DFT results

ωB97M-V//ωB97X-D3(BJ) run on gaseous PCl2(OiPr), name: dichloro(isopropoxy)phosphine finished: P 3p AO contribution to the excess-electron MO (optimized anion) = 70 %, Cl 3p AO contribution to the excess-electron MO (optimized anion) = 19 %, O 2p AO contribution to the excess-electron MO (optimized anion) = 5 %, excess-electron orbital RMS radius (optimised anion) = 1.8 Å
ωB97M-V//ωB97X-D3(BJ) run on gaseous PFBr2, name: dibromofluorophosphine finished: P 3p AO contribution to the excess-electron MO (optimized anion) = 71 %, Br 4p AO contribution to the excess-electron MO (optimized anion) = 21 %, F 2p AO contribution to the excess-electron MO (optimized anion) = 6 %, excess-electron orbital RMS radius (optimised anion) = 1.8 Å
ωB97M-V//ωB97X-D3(BJ) run on gaseous Pt(PF3)2, name: bis(trifluorophosphine)platinum finished: P 3p AO contribution to the excess-electron MO (optimized anion) = 42 %, Pt 6s AO contribution to the excess-electron MO (optimized anion) = 18 %, F 2p AO contribution to the excess-electron MO (optimized anion) = 7 %, P 3s AO contribution to the excess-electron MO (optimized anion) = 4 %, fraction of the excess-electron orbital not spanned by the occupied free-atom shells at the anion equilibrium geometry = 25 %, excess-electron orbital RMS radius (optimised anion) = 2.4 Å
ωB97M-V//ωB97X-D3(BJ) run on gaseous PHCl, name: chlorohydridophosphorus finished: P 3p AO contribution to the excess-electron MO (optimized anion) = 90 %, Cl 3p AO contribution to the excess-electron MO (optimized anion) = 8 %, excess-electron orbital RMS radius (optimised anion) = 1.7 Å
ωB97M-V//ωB97X-D3(BJ) run on gaseous PEt2, name: diethylphosphorus finished: P 3p AO contribution to the excess-electron MO (optimized anion) = 89 %, H 1s AO contribution to the excess-electron MO (optimized anion) = 4 %, excess-electron orbital RMS radius (optimised anion) = 1.9 Å
ωB97M-V//ωB97X-D3(BJ) run on gaseous PHMe, name: hydrido(methyl)phosphorus finished: P 3p AO contribution to the excess-electron MO (optimized anion) = 94 %, excess-electron orbital RMS radius (optimised anion) = 1.8 Å
ωB97M-V//ωB97X-D3(BJ) run on gaseous RhH(PF3)4, name: hydridotetrakis(trifluorophosphine)rhodium finished: P 3p AO contribution to the excess-electron MO (optimized anion) = 34 %, Rh 4d AO contribution to the excess-electron MO (optimized anion) = 19 %, H 1s AO contribution to the excess-electron MO (optimized anion) = 15 %, F 2p AO contribution to the excess-electron MO (optimized anion) = 12 %, P 3s AO contribution to the excess-electron MO (optimized anion) = 10 %, fraction of the excess-electron orbital not spanned by the occupied free-atom shells at the anion equilibrium geometry = 9 %
ωB97M-V//ωB97X-D3(BJ) run on gaseous P(CF3)3, name: tris(trifluoromethyl)phosphine finished: P 3p AO contribution to the excess-electron MO (optimized anion) = 41 %, C 2p AO contribution to the excess-electron MO (optimized anion) = 16 %, C 2s AO contribution to the excess-electron MO (optimized anion) = 15 %, F 2p AO contribution to the excess-electron MO (optimized anion) = 11 %, P 3s AO contribution to the excess-electron MO (optimized anion) = 7 %, fraction of the excess-electron orbital not spanned by the occupied free-atom shells at the anion equilibrium geometry = 9 %
ωB97M-V//ωB97X-D3(BJ) run on gaseous P(CF3)2, name: bis(trifluoromethyl)phosphorus finished: P 3p AO contribution to the excess-electron MO (optimized anion) = 86 %, F 2p AO contribution to the excess-electron MO (optimized anion) = 6 %, C 2p AO contribution to the excess-electron MO (optimized anion) = 6 %, excess-electron orbital RMS radius (optimised anion) = 1.6 Å
ωB97M-V//ωB97X-D3(BJ) run on gaseous PCl2Br, name: bromodichlorophosphine finished: P 3p AO contribution to the excess-electron MO (optimized anion) = 66 %, Cl 3p AO contribution to the excess-electron MO (optimized anion) = 19 %, Br 4p AO contribution to the excess-electron MO (optimized anion) = 12 %, excess-electron orbital RMS radius (optimised anion) = 1.9 Å